Task: estimate the PBEsol (partly with r2SCAN force constants) + T-matrix and Boltzmann transport result for substitutional F (F_{C}) in cubic C (carbon) [Fd-3m, #227] (charge-neutral paramagnetic centers with 1 unpaired electron, N_def = 1×10^20 cm^-3) (remark: the same calculation in r2SCAN missed its lab check; leaves out scattering by the defect's spin or reorientation; from a small supercell, whose images affect the defect strongly).
Answer: phonon thermal conductivity at 300 K with the defect's mass mismatch but unchanged force constants 1630 W/m·K and κ_lat at 300 K with the defect modeled as a pure force-constant perturbation 660 W/m·K

Q: What does HSE06 (partly with r2SCAN force constants) + T-matrix and Boltzmann transport give for interstitial Fe in 3C-SiC [F-43m] (neutral, 2 unpaired electrons) (remark: the same calculation in r2SCAN missed its lab check; leaves out scattering by the defect's spin or reorientation; may not be converged in the phonon mesh; from a small supercell, whose images affect the defect strongly)?
A: The κL at 300 K with 1 × 10¹⁷ defects/cm³ is 537 W/m·K, the lattice thermal conductivity (LTC) with 1 × 10^18 defects/cm^3 at T = 300 K is 508 W/m·K, the lattice thermal conductivity κl (300 K, 1e19 defects/cm³) is 389 W/m·K and the lattice thermal conductivity κL (300 K, 1e20 defects/cm³) is 200 W/m·K.

Task: estimate the PBEsol (partly with r2SCAN force constants) + T-matrix and Boltzmann transport result for interstitial H (H_{i}) in B4 zinc(II) oxide (q = +1, defect density 1×10²⁰ cm⁻³, without phonon-carrier scattering, orientational average) (remark: the same calculation in r2SCAN missed its lab check on dopants that give free carriers; the defect's scattering is probably a little low; rough, as an atom is too loosely held to be harmonic).
Answer: lattice thermal conductivity at 300 K with defect scattering from force-constant changes only (defect mass neglected) 27.7 W/m·K

Task: estimate the PBEsol (partly with r2SCAN force constants) + T-matrix and Boltzmann transport result for a Be atom occupying a Ga lattice site (Be_{Ga}) in wurtzite gallium(III) nitride (-1 charge state, excluding phonon scattering by free carriers, isotropic average) (remark: the same calculation in r2SCAN missed its lab check on dopants that give free carriers; the defect's scattering is probably a little low).
Answer: κL at 300 K with 1 × 10¹⁷ defects/cm³ 224 W/m·K, lattice thermal conductivity (LTC) with 1 × 10^18 defects/cm^3 at T = 300 K 223 W/m·K, lattice thermal conductivity κl (300 K, 1e19 defects/cm³) 209 W/m·K, lattice thermal conductivity κL (300 K, 1e20 defects/cm³) 151 W/m·K and lattice part of the thermal conductivity at 300 K with 1 × 10²¹ defects per cm³ 68.8 W/m·K

Q: What does HSE06 (partly with r2SCAN force constants) + T-matrix and Boltzmann transport give for a W atom occupying a Ga lattice site (W_{Ga}) in rhombohedral ZnInGaO4 (IGZO) [R3m, #160] (modeled as ordered, net charge +3 per defect, ignoring phonon scattering by free carriers, mean over all directions) (remark: the same calculation in r2SCAN missed its lab check on dopants that give free carriers; the defect's scattering is probably a little low; the real, disordered material conducts heat much less well)?
A: The κL at 300 K with 1 × 10¹⁷ defects/cm³ is 25.4 W/m·K, the lattice thermal conductivity (LTC) with 1 × 10^18 defects/cm^3 at T = 300 K is 25.2 W/m·K, the lattice thermal conductivity κl (300 K, 1e19 defects/cm³) is 24.0 W/m·K, the lattice thermal conductivity κL (300 K, 1e20 defects/cm³) is 17.8 W/m·K and the lattice part of the thermal conductivity at 300 K with 1 × 10²¹ defects per cm³ is 8.91 W/m·K.

Q: What does PBEsol (partly with r2SCAN force constants) + T-matrix and Boltzmann transport give for a Na atom occupying an Al lattice site (Na_{Al}) in α-aluminium oxide (q = -2, defect density 1×10²⁰ cm⁻³, without phonon-carrier scattering, orientational average) (remark: the same calculation in r2SCAN missed its lab check on dopants that give free carriers; the defect's scattering is probably a little low)?
A: The phonon thermal conductivity at 300 K with mean free paths limited to 20 nm by boundary scattering is 11.0 W/m·K, the phonon thermal conductivity at 300 K with mean free paths limited to 100 nm by boundary scattering is 17.9 W/m·K and the phonon thermal conductivity at 300 K with mean free paths limited to 1000 nm by boundary scattering is 26.4 W/m·K.

Q: What does r2SCAN + T-matrix and Boltzmann transport give for interstitial O (O_{i}) in zinc-blende aluminium phosphide [F-43m, #216] (defects of charge -2 at 1 × 10²⁰ cm⁻³, no scattering by free electrons or holes) (remark: this method missed its lab check on dopants that give free carriers; the defect's scattering is probably a little low)?
A: The phonon thermal conductivity at 300 K with mean free paths limited to 20 nm by boundary scattering is 9.50 W/m·K, the phonon thermal conductivity at 300 K with mean free paths limited to 100 nm by boundary scattering is 18.0 W/m·K and the phonon thermal conductivity at 300 K with mean free paths limited to 1000 nm by boundary scattering is 31.8 W/m·K.

Task: estimate the PBEsol (partly with r2SCAN force constants) + T-matrix and Boltzmann transport result for a Ca atom occupying a Mg lattice site (Ca_{Mg}) in cubic MgO (magnesia) [Fm-3m, #225] (neutral point defects, number density 1·10²⁰ cm⁻³) (remark: the same calculation in r2SCAN missed its lab check).
Answer: phonon thermal conductivity at 300 K with mean free paths limited to 20 nm by boundary scattering 18.1 W/m·K, phonon thermal conductivity at 300 K with mean free paths limited to 100 nm by boundary scattering 29.3 W/m·K and phonon thermal conductivity at 300 K with mean free paths limited to 1000 nm by boundary scattering 39.6 W/m·K

Q: What does PBEsol (partly with r2SCAN force constants) + T-matrix and Boltzmann transport give for Sn on Si's site in β-Si3N4 [P63/m] (charge -2, Sn relaxed off the site, like an interstitial beside a vacancy, no free-carrier scattering, 1e20 defects/cm³) (remark: the same calculation in r2SCAN missed its lab check on dopants that give free carriers; the defect's scattering is probably a little low; this method makes the pure crystal's conductivity far too high)?
A: The in-plane (⊥ c) lattice thermal conductivity at 300 K is 42.9 W/m·K and the lattice thermal conductivity along the c axis at 300 K is 74.2 W/m·K.

Task: estimate the HSE06 (partly with r2SCAN force constants) + T-matrix and Boltzmann transport result for an As atom occupying an Al lattice site (As_{Al}) in wurtzite aluminium nitride [P6_3mc, #186] (+2 charge state, excluding phonon scattering by free carriers, isotropic average) (remark: the same calculation in r2SCAN missed its lab check on dopants that give free carriers; the defect's scattering is probably a little low).
Answer: κL at 300 K with 1 × 10¹⁷ defects/cm³ 340 W/m·K, lattice thermal conductivity (LTC) with 1 × 10^18 defects/cm^3 at T = 300 K 336 W/m·K, lattice thermal conductivity κl (300 K, 1e19 defects/cm³) 302 W/m·K, lattice thermal conductivity κL (300 K, 1e20 defects/cm³) 180 W/m·K and lattice part of the thermal conductivity at 300 K with 1 × 10²¹ defects per cm³ 64.6 W/m·K

Q: What does PBEsol (partly with r2SCAN force constants) + T-matrix and Boltzmann transport give for Sb on P's site in zinc-blende GaP [F-43m] (neutral, 1e20 defects/cm³) (remark: the same calculation in r2SCAN missed its lab check)?
A: The phonon thermal conductivity at 300 K with the defect's mass mismatch but unchanged force constants is 43.3 W/m·K and the κ_lat at 300 K with the defect modeled as a pure force-constant perturbation is 74.7 W/m·K.

Task: estimate the PBEsol (partly with r2SCAN force constants) + T-matrix and Boltzmann transport result for N on O's site in beta-Ga2O3 [C2/m] (threefold (two tetrahedral Ga neighbors) O site, charge -1, no free-carrier scattering, 1e20 defects/cm³, averaged over directions) (remark: the same calculation in r2SCAN missed its lab check on dopants that give free carriers).
Answer: phonon thermal conductivity at 300 K with the defect's mass mismatch but unchanged force constants 17.0 W/m·K

Task: estimate the HSE06 (partly with r2SCAN force constants) + T-matrix and Boltzmann transport result for a W atom occupying an In lattice site (W_{In}) in c-indium sesquioxide (In site with C2 symmetry, charge state +3, free-carrier scattering neglected, defect concentration 1 × 10²⁰ cm⁻³) (remark: the same calculation in r2SCAN missed its lab check on dopants that give free carriers).
Answer: phonon thermal conductivity at 300 K with the defect's mass mismatch but unchanged force constants 12.2 W/m·K

Q: What does HSE06 (partly with r2SCAN force constants) + T-matrix and Boltzmann transport give for a vacancy on P's site in cubic indium(III) phosphide [F-43m, #216] (defects of charge +3 at 1 × 10²⁰ cm⁻³, no scattering by free electrons or holes) (remark: the same calculation in r2SCAN missed its lab check on dopants that give free carriers; the defect's scattering is probably a little low; a lower structure may have been missed; this charge state may not be the stable one)?
A: The phonon thermal conductivity at 300 K with mean free paths limited to 20 nm by boundary scattering is 3.18 W/m·K, the phonon thermal conductivity at 300 K with mean free paths limited to 100 nm by boundary scattering is 5.90 W/m·K and the phonon thermal conductivity at 300 K with mean free paths limited to 1000 nm by boundary scattering is 9.64 W/m·K.

Q: What does HSE06 (partly with r2SCAN force constants) + T-matrix and Boltzmann transport give for an O atom occupying a P lattice site (O_{P}) in zinc-blende boron monophosphide [F-43m, #216] (charge state q = 0, spin S = 1/2) (remark: the same calculation in r2SCAN missed its lab check; leaves out scattering by the defect's spin or reorientation; from a small supercell, whose images affect the defect strongly)?
A: The κL at 300 K with 1 × 10¹⁷ defects/cm³ is 535 W/m·K, the lattice thermal conductivity (LTC) with 1 × 10^18 defects/cm^3 at T = 300 K is 527 W/m·K, the lattice thermal conductivity κl (300 K, 1e19 defects/cm³) is 463 W/m·K, the lattice thermal conductivity κL (300 K, 1e20 defects/cm³) is 260 W/m·K and the lattice part of the thermal conductivity at 300 K with 1 × 10²¹ defects per cm³ is 91.7 W/m·K.

Q: What does HSE06 (partly with r2SCAN force constants) + T-matrix and Boltzmann transport give for a Gd atom occupying a Ga lattice site (Gd_{Ga}) in zinc-blende gallium(III) arsenide [F-43m, #216] (neutral point defects, number density 1·10²⁰ cm⁻³) (remark: the same calculation in r2SCAN missed its lab check; from a small supercell, whose images affect the defect strongly)?
A: The phonon thermal conductivity at 300 K with the defect's mass mismatch but unchanged force constants is 31.6 W/m·K and the κ_lat at 300 K with the defect modeled as a pure force-constant perturbation is 22.7 W/m·K.

Task: estimate the r2SCAN + T-matrix and Boltzmann transport result for substitutional O (O_{Ge}) in alpha-germanium (net charge -2, off-centre O in the optimised geometry, akin to an interstitial with an adjacent vacancy, scattering by mobile carriers omitted) (remark: this method missed its lab check on dopants that give free carriers; rough, as its electronic state depends on the k-points; rough, as an atom is too loosely held to be harmonic; sensitive to a small gap between the defect's levels).
Answer: κL at 300 K with 1 × 10¹⁷ defects/cm³ 60.1 W/m·K, lattice thermal conductivity (LTC) with 1 × 10^18 defects/cm^3 at T = 300 K 57.8 W/m·K, lattice thermal conductivity κl (300 K, 1e19 defects/cm³) 46.5 W/m·K and lattice thermal conductivity κL (300 K, 1e20 defects/cm³) 23.0 W/m·K

Task: estimate the HSE06 (partly with r2SCAN force constants) + T-matrix and Boltzmann transport result for a La atom occupying a Hf lattice site (La_{Hf}) in m-hafnium dioxide (q = -1, defect density 1×10²⁰ cm⁻³, without phonon-carrier scattering, orientational average) (remark: the same calculation in r2SCAN missed its lab check on dopants that give free carriers; the host's anharmonic force constants fit less well than usual).
Answer: phonon thermal conductivity at 300 K with the defect's mass mismatch but unchanged force constants 12.9 W/m·K